We ran r2SCAN+rVV10 on Au2SrAs4 (Fddd, No. 70) and found that its energy of formation is -0.42 eV/atom. We ran r2SCAN on Fe2V4Hf3 (P-1, No. 2) and found that its energy of formation is -0.12 eV/atom. We ran r2SCAN+rVV10 on RbZnIBr2 (P21/m) and found that its energy of formation is -1.30 eV/atom. When AlAuSrBa (R3m, No. 160) is calculated with r2SCAN+rVV10, the energy of formation is -0.47 eV/atom. We ran r2SCAN on Au3Ca2Sb (Pmm2, No. 25) and found that its energy of formation is -0.79 eV/atom. We ran r2SCAN on GaIr5Zr2 (Pbam, No. 55) and found that its energy of formation is -0.85 eV/atom. We ran r2SCAN+rVV10 on C7H5N5 (P21/m) and found that its energy of formation is 0.10 eV/atom. We ran r2SCAN+U on MoNdBa2O6 (C2/m, No. 12) and found that its energy of formation is -2.99 eV/atom.